Relaxed structures from a DFT study of an O vacancy near the interface of amorphous Al2O3 on monolayer WSe2

They can include metastable forms and reference structures, such as a clean host or a free molecule. Learned potentials proposed many of the starting structures, and made any amorphous part.

A periodic cell (Al64H8O99Se32W16), relaxed in r2SCAN+rVV10:
219
Lattice="13.1978 0 0 0 11.4296 0 0 0 19.3007" pbc="T T T"
Se 3.972 6.622 1.535
Se 2.314 9.504 1.543
Se 5.623 9.508 1.526
Se 0.687 0.921 1.605
Se 3.969 0.935 1.557
Se 7.283 0.944 1.56
Se 10.58 0.944 1.598
Se 2.313 3.781 1.571
Se 5.625 3.779 1.568
Se 8.92 3.802 1.605
Se 12.207 3.823 1.639
Se 0.658 6.644 1.583
Se 7.285 6.631 1.551
Se 10.572 6.668 1.612
Se 8.934 9.51 1.556
Se 12.216 9.517 1.574
W 3.969 2.836 3.237
W 7.271 2.837 3.249
W 2.332 5.687 3.227
W 5.624 5.692 3.221
W 3.975 8.536 3.186
W 7.266 8.548 3.199
W 0.675 8.559 3.229
W 2.341 11.4 3.235
W 5.625 11.41 3.212
W 8.916 11.409 3.237
W 0.682 2.841 3.265
W 10.562 2.844 3.274
W 8.919 5.704 3.26
W 12.214 5.714 3.282
W 10.572 8.568 3.253
W 12.229 11.409 3.259
Se 0.696 0.926 4.907
Se 3.987 0.926 4.9
Se 7.261 0.923 4.902
Se 10.561 0.922 4.92
Se 2.334 3.795 4.92
Se 5.615 3.795 4.905
Se 8.904 3.794 4.934
Se 12.224 3.794 4.943
Se 3.979 6.647 4.877
Se 0.694 6.654 4.898
Se 7.255 6.665 4.895
Se 10.56 6.673 4.935
Se 2.353 9.478 4.872
Se 5.606 9.494 4.855
Se 8.889 9.495 4.88
Se 12.232 9.508 4.917
H 1.446 7.577 7.034
H 1.738 11.168 7.135
H 9.542 6.236 7.446
O 12.365 0.575 7.684
H 7.467 8.522 7.714
O 6.977 9.359 7.797
O 9.731 10.264 7.767
O 1.507 10.529 7.821
O 1.41 2.232 7.921
O 9.454 5.41 7.927
O 1.357 7.601 8
Al 10.648 0.404 8.065
O 6.884 6.109 8.126
O 4.255 7.47 8.134
O 9.114 1.125 8.223
O 6.669 0.489 8.345
O 7.002 3.383 8.311
O 12.036 5.987 8.341
O 12.158 8.95 8.349
O 4.293 1.945 8.393
O 11.65 3.209 8.35
Al 8.061 10.878 8.37
Al 12.98 2.16 8.46
Al 5.337 8.933 8.502
O 4.261 10.31 8.614
Al 13.026 10.548 8.593
Al 5.268 3.441 8.655
Al 12.888 7.366 8.722
Al 10.912 4.719 8.82
Al 7.937 4.91 8.8
Al 5.084 0.446 8.982
Al 5.434 6.341 8.957
Al 2.624 2.015 9.081
Al 8.159 2.277 9.07
Al 2.754 7.293 9.056
Al 10.588 9.423 9.051
Al 2.471 10.271 9.368
O 9.262 3.655 9.505
O 11.367 11.008 9.65
O 2.326 5.794 9.849
O 5.963 7.998 9.84
O 9.754 8.185 9.872
O 2.703 0.47 10.017
O 0.743 10.056 10.033
O 8.36 10.464 10.11
O 13.146 1.699 10.228
Al 3.614 4.551 10.218
O 2.913 8.651 10.211
O 2.453 3.143 10.472
O 5.26 3.377 10.548
O 0.143 7.387 10.468
O 10.617 5.46 10.639
O 4.899 5.896 10.643
O 5.094 0.613 10.732
O 7.724 1.728 10.663
O 7.582 5.002 10.66
Al 11.944 0.685 11.145
Al 1.011 5.923 11.113
Al 8.52 8.942 11.12
Al 9.209 4.369 11.21
O 0.045 4.413 11.261
Al 10.666 7.213 11.273
Al 13.181 9.166 11.376
Al 8.543 0.264 11.452
Al 0.889 2.746 11.515
Al 5.753 7.666 11.531
Al 6.132 1.794 11.554
Al 6.018 4.723 11.597
Al 3.511 0.589 11.663
O 10.231 0.886 11.662
O 11.453 8.812 11.691
O 9.056 7.428 11.972
Al 2.989 8.652 12.005
O 6.888 8.93 12.033
O 10.42 3.429 12.15
Al 11.705 4.681 12.167
O 12.619 10.79 12.248
O 3.602 10.336 12.408
O 2.014 6.166 12.483
O 9.071 10.059 12.495
O 7.049 0.401 12.568
O 1.856 0.972 12.553
O 12.544 1.809 12.646
O 6.432 6.339 12.644
O 11.644 6.434 12.647
O 4.372 7.77 12.644
O 1.308 8.833 12.553
O 6.595 3.263 12.659
O 4.297 1.86 12.81
O 4.509 4.745 13.032
O 1.781 3.426 13.078
O 8.739 5.074 13.139
Al 10.835 9.971 13.064
Al 10.583 1.884 13.225
Al 8.101 6.71 13.172
Al 0.303 0.468 13.482
Al 7.379 9.637 13.615
Al 2.626 5.079 13.721
O 8.724 2.169 13.791
O 12.206 4.253 13.825
Al 4.992 6.442 13.815
Al 2.727 1.933 13.901
Al 5.19 3.187 13.925
Al 7.949 3.74 13.912
O 10.813 0.046 14.057
Al 3.948 10.362 14.141
Al 7.497 0.974 14.153
Al 11.806 7.032 14.28
Al 1.181 8.941 14.293
Al 0.473 3.528 14.38
O 7.89 8.008 14.356
O 10.977 8.656 14.367
O 5.576 9.941 14.636
O 0.49 10.518 14.714
O 3.557 6.172 14.842
O 7.931 10.85 14.807
O 3.325 0.438 14.878
O 0.931 1.837 14.865
O 6.132 1.784 14.943
O 6.547 4.287 14.873
O 0.213 7.612 14.944
O 2.88 9.081 14.851
O 10.981 2.291 14.984
O 3.655 3.184 14.96
O 1.398 4.89 15.044
Al 11.205 4.034 15.324
O 11.098 5.92 15.475
O 5.84 6.936 15.46
Al 10.64 0.622 15.741
O 9.402 4.152 15.923
Al 7.562 7.617 16.098
Al 10.566 8.919 16.111
O 12.795 3.591 16.249
O 8.966 1.178 16.432
Al 4.394 6.413 16.354
Al 5.766 10.127 16.416
O 9.412 7.682 16.526
O 9.931 10.448 16.543
Al 0.195 10.549 16.543
O 12.244 0.496 16.552
Al 6.622 4.679 16.576
Al 8.241 10.889 16.561
Al 3.213 0.503 16.651
Al 6.082 1.745 16.718
Al 0.278 1.831 16.661
Al 3.62 3.467 16.721
Al 0.882 4.796 16.718
Al 9.655 5.911 16.672
Al 3.03 8.944 16.67
Al 0.185 7.782 16.769
O 7.183 9.196 16.836
O 7.768 5.959 16.892
O 12.153 9.046 16.883
Al 8.97 2.801 17.029
O 4.846 4.778 17.004
O 1.343 9.146 17.01
O 4.068 10.37 16.979
O 6.597 0.131 17.099
O 1.508 0.479 17.087
O 4.33 1.857 17.171
O 7.156 3.084 17.274
O 2.025 3.614 17.359
O 3.743 7.587 17.373
O 0.366 6.247 17.48
O 10.248 2.851 18.224
O 10.495 5.454 18.152
H 11.403 5.777 18.21
H 11.788 2.357 18.349
O 12.789 2.157 18.4
H 10.433 3.814 18.39
H 13.188 2.875 18.912

A periodic cell (Al64H8O99Se32W16), relaxed in r2SCAN+rVV10:
219
Lattice="13.1978 0 0 0 11.4296 0 0 0 19.3007" pbc="T T T"
Se 4.065 1.065 1.539
Se 7.384 1.069 1.537
Se 5.722 3.906 1.549
Se 4.069 6.743 1.523
Se 7.383 6.752 1.531
Se 2.41 9.631 1.527
Se 5.719 9.631 1.501
Se 9.032 9.634 1.531
Se 0.789 1.051 1.588
Se 10.68 1.062 1.585
Se 2.415 3.909 1.56
Se 9.018 3.926 1.59
Se 12.313 3.945 1.62
Se 0.764 6.769 1.566
Se 10.675 6.785 1.582
Se 12.321 9.642 1.553
W 2.439 0.097 3.22
W 5.723 0.105 3.186
W 9.015 0.102 3.215
W 12.332 0.102 3.24
W 4.07 2.963 3.223
W 7.369 2.961 3.227
W 2.43 5.812 3.219
W 5.724 5.816 3.207
W 9.02 5.829 3.239
W 0.774 8.682 3.213
W 4.072 8.662 3.166
W 7.363 8.672 3.173
W 10.674 8.688 3.224
W 0.784 2.965 3.251
W 10.663 2.965 3.255
W 12.318 5.841 3.259
Se 5.703 9.62 4.826
Se 4.089 1.05 4.881
Se 7.359 1.045 4.879
Se 10.663 1.043 4.9
Se 0.795 1.05 4.897
Se 2.435 3.918 4.91
Se 5.719 3.919 4.889
Se 9.004 3.917 4.912
Se 12.322 3.921 4.923
Se 0.789 6.781 4.89
Se 4.08 6.777 4.865
Se 7.358 6.792 4.875
Se 10.662 6.797 4.912
Se 2.451 9.605 4.857
Se 8.99 9.616 4.85
Se 12.327 9.629 4.896
H 1.69 7.749 7.135
H 1.823 11.248 7.229
H 7.563 8.703 7.483
H 9.58 6.372 7.573
O 12.45 0.561 7.712
O 7.06 9.517 7.66
O 9.836 10.232 7.769
O 9.536 5.462 7.881
O 1.611 10.561 7.875
O 1.477 2.268 8.029
Al 10.726 0.367 8.051
O 9.179 1.098 8.101
O 1.551 7.631 8.086
O 7.036 6.258 8.181
O 11.739 3.23 8.32
O 6.938 3.417 8.321
O 4.459 7.609 8.25
Al 8.153 10.921 8.304
O 6.786 0.653 8.437
O 12.171 5.994 8.362
O 12.264 8.937 8.391
O 4.289 2.057 8.465
Al 13.033 2.154 8.493
Al 5.176 3.621 8.607
Al 5.399 6.102 8.638
Al 5.566 9.002 8.61
Al 13.114 10.543 8.641
Al 10.993 4.743 8.74
Al 7.986 4.908 8.725
Al 13.042 7.371 8.721
O 4.438 10.385 8.718
Al 8.061 2.175 8.907
Al 5.149 0.581 9.036
Al 10.656 9.376 9.08
Al 2.654 2.104 9.236
Al 2.958 7.286 9.174
O 9.27 3.565 9.276
Al 2.586 10.303 9.41
O 9.713 8.119 9.746
O 11.42 10.982 9.66
O 2.457 5.741 9.831
O 6.501 8.366 9.945
O 8.381 10.459 10.042
O 2.777 0.5 10.088
O 0.828 10.043 10.089
O 13.141 1.657 10.259
O 3.048 8.713 10.268
O 4.963 3.758 10.433
O 5.093 6.216 10.513
O 0.277 7.34 10.48
O 7.923 1.736 10.623
O 7.673 4.884 10.633
O 10.589 5.38 10.569
O 2.382 3.136 10.678
O 5.153 0.815 10.794
Al 8.182 8.796 10.811
Al 9.249 4.111 10.97
Al 1.022 5.788 10.985
Al 3.449 4.672 11.056
Al 11.97 0.616 11.151
Al 10.515 7.182 11.193
O 13.163 4.372 11.274
Al 8.654 0.158 11.415
Al 0.024 9.069 11.361
Al 6.088 4.766 11.477
Al 5.773 7.664 11.45
Al 6.439 1.696 11.578
Al 0.805 2.69 11.594
O 11.459 8.736 11.575
Al 3.53 0.665 11.739
O 10.277 0.832 11.662
O 8.868 7.391 11.809
Al 3.062 8.792 12.046
O 10.368 3.376 12.118
Al 11.61 4.682 12.146
O 6.815 8.937 12.181
O 2.229 5.656 12.251
O 12.589 10.697 12.283
O 9.115 9.992 12.425
O 7.19 0.381 12.543
O 6.491 3.215 12.512
O 3.638 10.42 12.504
O 1.779 0.893 12.626
O 6.419 6.287 12.637
O 11.49 6.42 12.624
O 4.349 7.757 12.6
O 1.352 8.725 12.576
O 12.5 1.754 12.668
O 4.132 1.864 12.936
O 4.429 4.704 12.852
Al 10.858 9.926 12.998
Al 10.556 1.839 13.218
O 1.654 3.326 13.177
Al 8.084 6.689 13.154
O 8.811 5.162 13.391
Al 0.24 0.416 13.532
Al 7.699 9.557 13.532
Al 4.96 6.462 13.739
O 8.686 2.188 13.786
Al 5.181 3.13 13.828
O 12.109 4.237 13.821
Al 2.632 4.873 13.836
O 10.762 0.001 14.047
Al 2.609 1.892 13.976
Al 7.503 0.95 14.178
Al 8.137 3.818 14.187
Al 11.691 6.985 14.266
O 10.906 8.627 14.341
Al 1.112 8.906 14.312
Al 3.855 10.427 14.271
Al 0.356 3.499 14.435
O 7.973 7.973 14.371
O 6.486 4.22 14.819
O 3.534 6.133 14.766
O 0.399 10.469 14.752
O 7.859 10.781 14.788
O 6.075 1.722 14.905
O 0.8 1.799 14.935
O 3.575 3.316 14.916
O 0.116 7.571 14.932
O 2.776 9.103 14.909
O 5.36 9.976 14.911
O 3.179 0.471 15.014
O 10.926 2.255 14.99
O 1.294 4.899 15.051
Al 11.117 4.006 15.319
O 5.807 6.929 15.391
O 10.988 5.872 15.485
Al 10.538 0.571 15.725
O 9.236 4.058 15.844
Al 7.489 7.618 16.077
Al 10.479 8.903 16.093
O 12.703 3.583 16.266
Al 4.354 6.443 16.285
O 8.828 1.138 16.352
Al 6.525 4.659 16.524
O 9.822 10.423 16.534
O 12.116 0.442 16.577
O 9.345 7.675 16.571
Al 5.614 10.094 16.611
Al 0.088 10.508 16.582
Al 8.113 10.818 16.554
Al 5.979 1.703 16.677
Al 0.126 1.781 16.69
Al 3.559 3.508 16.709
Al 0.799 4.79 16.739
Al 9.548 5.91 16.656
Al 2.933 8.972 16.726
Al 3.081 0.517 16.783
O 7.691 5.929 16.836
Al 0.082 7.753 16.768
O 12.054 9.019 16.875
O 7.098 9.168 16.89
Al 8.826 2.731 17.02
O 4.781 4.817 16.974
O 1.236 9.104 17.057
O 6.512 0.118 17.16
O 1.363 0.463 17.169
O 4.24 1.892 17.153
O 7.039 3.059 17.241
O 3.906 10.401 17.198
O 3.725 7.608 17.325
O 1.979 3.658 17.371
O 0.245 6.226 17.494
O 10.361 5.364 18.118
O 10.112 2.798 18.186
H 11.265 5.696 18.204
H 11.626 2.313 18.345
O 12.631 2.135 18.412
H 10.291 3.765 18.357
H 12.998 2.868 18.928

A periodic cell (Al64H8O99Se32W16, charge +2), relaxed in r2SCAN+rVV10:
219
Lattice="13.1978 0 0 0 11.4296 0 0 0 19.3007" pbc="T T T"
Se 4.075 6.556 1.547
Se 5.723 9.444 1.544
Se 0.777 0.865 1.62
Se 4.068 0.874 1.571
Se 7.383 0.883 1.588
Se 10.676 0.886 1.629
Se 2.412 3.716 1.587
Se 5.727 3.715 1.595
Se 9.018 3.736 1.639
Se 0.756 6.579 1.601
Se 7.386 6.566 1.581
Se 10.674 6.593 1.63
Se 2.411 9.442 1.552
Se 9.033 9.449 1.576
Se 12.317 9.46 1.589
Se 12.302 3.765 1.675
W 2.435 5.623 3.239
W 5.718 5.63 3.244
W 0.775 8.498 3.242
W 4.069 8.471 3.199
W 7.364 8.487 3.221
W 2.436 11.337 3.244
W 5.719 11.346 3.23
W 0.784 2.779 3.287
W 4.065 2.771 3.254
W 7.369 2.772 3.283
W 10.66 2.783 3.31
W 9.021 5.64 3.288
W 12.314 5.654 3.308
W 10.679 8.498 3.262
W 9.014 11.346 3.263
W 12.328 11.346 3.283
Se 0.8 0.865 4.926
Se 4.078 0.861 4.913
Se 7.352 0.851 4.929
Se 10.658 0.859 4.949
Se 2.435 3.736 4.937
Se 5.703 3.731 4.929
Se 0.802 6.594 4.909
Se 4.074 6.587 4.892
Se 7.35 6.604 4.92
Se 2.45 9.417 4.886
Se 5.689 9.429 4.867
Se 9.006 9.424 4.883
Se 12.334 9.439 4.934
Se 9.003 3.733 4.966
Se 12.33 3.734 4.97
Se 10.662 6.612 4.961
H 1.355 7.418 7.047
H 1.694 11.001 7.008
H 7.749 8.637 7.181
H 9.268 6.19 7.446
O 7.305 9.411 7.54
O 12.408 0.67 7.711
O 9.846 10.321 7.715
O 1.455 10.523 7.81
Al 10.681 0.48 7.985
O 1.35 2.533 8.02
O 4.034 7.252 8.016
O 1.234 7.543 8.003
O 9.175 5.466 8.072
O 9.056 1.103 8.202
O 6.142 5.319 8.264
Al 8.184 10.877 8.322
O 4.285 2.212 8.376
O 11.491 3.215 8.422
O 11.855 6.03 8.352
O 12.154 9.008 8.417
Al 12.926 2.273 8.517
O 7.053 3.101 8.518
Al 5.772 9.63 8.475
Al 5.393 3.614 8.649
O 4.174 10.388 8.56
Al 13.017 10.609 8.622
O 6.44 11.349 8.553
Al 12.784 7.378 8.707
Al 7.766 4.771 8.925
Al 10.782 4.763 8.902
Al 4.846 0.599 9.034
Al 5.338 6.703 8.95
Al 2.664 7.239 9.03
Al 2.584 2.243 9.136
Al 10.58 9.498 9.089
Al 8.38 2.266 9.258
Al 2.472 10.299 9.296
O 6.04 8.262 9.584
O 9.236 3.716 9.679
O 11.37 11.08 9.655
O 2.29 5.708 9.809
O 2.796 0.574 9.889
O 9.816 8.174 9.874
O 0.764 10.151 10.075
O 8.534 10.418 10.055
O 2.873 8.674 10.155
O 13.113 1.73 10.257
O 4.836 3.965 10.254
O 0.089 7.377 10.463
O 7.809 1.52 10.686
O 2.376 3.11 10.682
O 7.493 5.101 10.694
O 10.58 5.501 10.7
O 4.947 6.322 10.651
O 5.066 0.866 10.759
Al 3.312 4.693 11.034
Al 0.936 5.879 11.016
Al 11.943 0.695 11.145
Al 8.585 8.905 11.085
O 13.166 4.402 11.269
Al 10.692 7.237 11.295
Al 9.142 4.511 11.368
Al 5.695 7.79 11.379
Al 13.178 9.186 11.365
Al 8.677 0.145 11.482
Al 3.415 0.772 11.643
Al 0.799 2.713 11.611
Al 5.87 4.829 11.554
O 10.254 0.93 11.673
Al 6.351 1.576 11.681
O 11.463 8.829 11.724
Al 2.962 8.865 11.909
O 6.913 8.958 11.918
O 9.049 7.418 11.976
O 10.379 3.512 12.238
Al 11.687 4.718 12.212
O 2.189 5.799 12.244
O 12.588 10.804 12.28
O 6.418 3.203 12.404
O 3.525 10.507 12.358
O 1.74 1.015 12.544
O 1.305 8.776 12.545
O 9.118 10.037 12.469
O 4.369 8.066 12.596
O 7.143 0.263 12.674
O 12.485 1.839 12.678
O 4.302 4.54 12.676
O 6.285 6.43 12.727
O 11.642 6.469 12.687
O 4.159 1.812 12.915
O 8.643 5.144 13.121
Al 7.989 6.78 13.142
Al 10.869 9.992 13.093
Al 10.571 1.941 13.221
O 1.706 3.414 13.161
Al 0.234 0.499 13.52
Al 7.335 9.757 13.524
O 8.674 2.245 13.696
Al 5.164 3.147 13.774
Al 2.728 4.953 13.755
O 12.22 4.304 13.866
Al 5.03 7.021 13.896
Al 2.638 1.939 13.951
O 10.772 0.083 14.073
Al 3.884 10.459 14.106
Al 8.148 3.858 14.176
Al 7.612 0.996 14.294
Al 11.75 7.08 14.315
O 7.764 8.081 14.313
Al 1.147 8.966 14.294
O 10.931 8.704 14.412
Al 0.477 3.603 14.47
O 5.519 10.017 14.581
O 3.703 6.175 14.654
O 0.449 10.541 14.718
O 6.496 4.299 14.754
O 2.859 9.117 14.821
O 7.94 10.793 14.83
O 3.231 0.462 14.934
O 6.122 1.787 14.881
O 0.892 1.874 14.918
O 3.631 3.313 14.895
O 10.919 2.346 15.002
O 0.166 7.644 14.959
O 1.458 4.976 15.09
Al 11.202 4.071 15.333
O 10.975 5.929 15.456
O 5.701 7.266 15.576
Al 10.606 0.672 15.747
O 9.21 4.142 15.743
Al 7.5 7.732 16.079
O 8.8 1.228 16.219
Al 10.515 9.013 16.155
O 12.781 3.658 16.263
Al 4.295 6.429 16.306
Al 5.717 10.164 16.373
O 12.212 0.556 16.544
Al 6.54 4.688 16.476
O 9.341 7.767 16.517
Al 9.538 5.993 16.608
Al 0.149 10.596 16.558
O 9.895 10.553 16.635
Al 8.175 10.886 16.585
Al 3.158 0.496 16.703
Al 6.003 1.77 16.651
Al 0.273 1.874 16.707
Al 3.567 3.495 16.68
O 7.673 6.008 16.717
Al 2.962 8.953 16.652
Al 0.871 4.864 16.761
Al 0.142 7.834 16.798
Al 8.85 2.806 16.945
O 4.794 4.822 16.929
O 12.104 9.099 16.905
O 7.145 9.274 16.87
O 1.289 9.206 16.993
O 4.03 10.347 16.985
O 6.529 0.176 17.067
O 1.46 0.499 17.136
O 4.268 1.888 17.119
O 7.068 3.122 17.209
O 1.98 3.613 17.347
O 3.419 7.461 17.294
O 0.264 6.288 17.493
O 10.157 2.8 18.079
O 10.285 5.391 18.07
H 11.755 2.311 18.348
H 10.313 3.751 18.321
H 11.162 5.754 18.251
O 12.75 2.169 18.418
H 13.093 2.879 18.981

A periodic cell (Al64H8O99Se32W16, charge +1, net moment 1 μB), relaxed in r2SCAN+rVV10:
219
Lattice="13.1978 0 0 0 11.4296 0 0 0 19.3007" pbc="T T T"
Se 0.484 0.732 1.625
Se 3.765 0.755 1.568
Se 7.071 0.752 1.596
Se 10.401 0.772 1.56
Se 2.103 3.604 1.593
Se 5.415 3.599 1.599
Se 8.71 3.617 1.622
Se 3.757 6.439 1.567
Se 7.07 6.435 1.56
Se 0.45 6.468 1.594
Se 10.355 6.49 1.629
Se 2.102 9.317 1.571
Se 5.397 9.319 1.563
Se 12.003 9.333 1.588
Se 8.696 9.354 1.605
Se 11.979 3.654 1.672
W 3.751 8.346 3.224
W 7.015 8.319 3.226
W 5.388 11.22 3.243
W 3.754 2.644 3.259
W 10.344 2.633 3.289
W 0.471 2.661 3.277
W 7.062 2.654 3.274
W 2.108 5.51 3.252
W 5.421 5.518 3.252
W 8.704 5.529 3.281
W 12.014 5.56 3.301
W 0.457 8.369 3.251
W 10.364 8.384 3.265
W 2.151 11.22 3.256
W 12.013 11.228 3.268
W 8.773 11.297 3.257
Se 0.499 0.747 4.912
Se 7.049 0.738 4.922
Se 3.777 0.752 4.939
Se 2.117 3.615 4.933
Se 5.402 3.609 4.928
Se 12.011 3.624 4.947
Se 0.481 6.477 4.941
Se 3.754 6.455 4.912
Se 7.05 6.468 4.944
Se 2.124 9.296 4.903
Se 5.379 9.306 4.884
Se 8.672 9.325 4.862
Se 12.016 9.322 4.929
Se 10.403 0.755 4.961
Se 8.696 3.621 4.954
Se 10.348 6.5 4.952
H 7.471 9.03 6.935
H 1.56 8.181 7.118
H 1.757 11.345 7.183
Al 10.644 0.457 7.422
H 9.34 6.334 7.478
O 7.064 9.579 7.625
O 9.838 10.288 7.697
O 12.351 0.677 7.775
O 1.563 10.699 7.875
O 1.422 2.389 8.039
O 1.454 7.727 7.972
O 9.235 1.141 8.131
O 9.268 5.569 8.058
O 4.383 7.678 8.129
O 6.173 5.324 8.234
O 11.96 6.186 8.33
O 12.289 9.086 8.303
O 4.361 2.247 8.427
O 7.134 3.172 8.438
O 11.713 3.418 8.39
Al 5.482 9.171 8.407
Al 8.182 10.953 8.354
O 6.766 0.528 8.521
Al 12.964 2.28 8.53
O 4.37 10.506 8.642
Al 5.478 3.623 8.665
Al 12.95 7.493 8.655
Al 13.083 10.681 8.712
Al 7.892 4.762 8.857
Al 10.909 4.883 8.852
Al 5.143 0.678 9.025
Al 2.847 7.431 9.038
Al 10.717 9.567 9.048
Al 5.521 6.665 9.055
Al 8.383 2.205 9.158
Al 2.674 2.258 9.174
Al 2.58 10.44 9.373
O 9.31 3.699 9.57
O 2.445 5.857 9.704
O 6.293 8.155 9.69
O 11.598 10.911 9.844
O 9.964 8.278 9.895
O 2.857 0.65 10.017
O 0.913 10.146 10.102
O 8.542 10.481 10.071
O 3.078 8.794 10.193
O 13.185 1.755 10.277
O 4.971 3.983 10.309
O 0.238 7.431 10.422
O 2.452 3.273 10.635
O 7.587 5.093 10.622
O 7.993 1.638 10.747
O 10.66 5.531 10.656
O 4.902 6.338 10.66
O 5.204 0.893 10.788
Al 1.05 5.912 10.932
Al 3.47 4.86 10.971
Al 8.643 8.957 11.061
Al 12.051 0.665 11.161
O 0.059 4.466 11.256
Al 9.251 4.461 11.266
Al 10.771 7.281 11.284
Al 0.089 9.233 11.398
Al 8.796 0.183 11.491
Al 5.814 7.787 11.453
Al 0.893 2.783 11.579
Al 6.051 4.801 11.566
Al 3.573 0.78 11.695
O 10.385 0.921 11.716
Al 6.509 1.602 11.69
O 11.614 8.802 11.832
O 9.107 7.445 11.911
Al 3.114 8.884 11.97
O 6.977 9.014 11.968
O 10.483 3.501 12.169
Al 11.755 4.744 12.184
O 2.314 5.789 12.171
O 12.73 10.822 12.331
O 6.519 3.225 12.433
O 3.704 10.514 12.414
O 9.226 10.05 12.459
O 1.885 1.012 12.591
O 6.46 6.422 12.609
O 4.451 7.96 12.639
O 1.441 8.797 12.56
O 7.27 0.304 12.697
O 12.618 1.871 12.713
O 11.675 6.468 12.69
O 4.529 4.782 12.82
O 4.251 1.921 12.914
O 1.784 3.434 13.147
O 8.756 5.143 13.075
Al 8.128 6.79 13.125
Al 10.962 10 13.114
Al 10.688 1.962 13.217
Al 0.367 0.519 13.537
Al 7.433 9.755 13.554
O 8.787 2.27 13.696
Al 5.032 6.611 13.747
Al 5.292 3.169 13.827
O 12.252 4.306 13.847
Al 2.721 4.974 13.768
Al 2.738 1.975 13.961
O 10.871 0.081 14.105
Al 8.268 3.882 14.16
Al 3.999 10.478 14.168
Al 7.747 1.015 14.327
Al 11.824 7.112 14.305
O 7.922 8.078 14.308
Al 1.249 8.997 14.306
Al 0.499 3.57 14.431
O 11.002 8.723 14.447
O 5.624 10.043 14.645
O 3.612 6.216 14.722
O 6.614 4.312 14.753
O 0.56 10.568 14.754
O 8.053 10.793 14.843
O 6.23 1.8 14.9
O 0.998 1.892 14.936
O 3.714 3.36 14.899
O 2.946 9.167 14.86
O 3.356 0.514 14.951
O 11.014 2.356 15.005
O 1.432 4.976 15.039
O 0.249 7.679 14.95
Al 11.265 4.093 15.337
O 5.854 7.022 15.401
O 11.074 5.961 15.465
O 9.316 4.162 15.733
Al 10.706 0.691 15.762
Al 7.58 7.705 16.041
O 8.87 1.25 16.196
Al 10.603 9.04 16.182
O 12.835 3.661 16.262
Al 4.406 6.475 16.273
Al 5.794 10.186 16.425
Al 6.624 4.744 16.47
O 12.31 0.583 16.573
Al 9.653 6.031 16.636
O 9.432 7.795 16.551
Al 0.25 10.62 16.584
Al 8.262 10.884 16.594
Al 3.254 0.552 16.72
Al 6.11 1.789 16.673
Al 0.372 1.904 16.72
Al 3.663 3.535 16.686
Al 0.923 4.867 16.724
Al 3.07 9.01 16.682
O 9.983 10.582 16.678
O 7.798 6.016 16.753
Al 0.229 7.857 16.789
Al 8.932 2.83 16.936
O 4.876 4.857 16.929
O 12.201 9.127 16.919
O 7.196 9.238 16.854
O 1.39 9.208 17.024
O 4.114 10.42 17.021
O 6.637 0.186 17.099
O 4.372 1.935 17.132
O 1.558 0.526 17.154
O 7.157 3.162 17.202
O 2.055 3.633 17.306
O 3.736 7.602 17.319
O 0.395 6.311 17.474
O 10.231 2.799 18.076
O 10.426 5.382 18.062
H 10.399 3.743 18.33
H 11.297 5.745 18.264
O 12.873 2.227 18.432
H 11.881 2.357 18.382
H 0.037 2.904 19.022
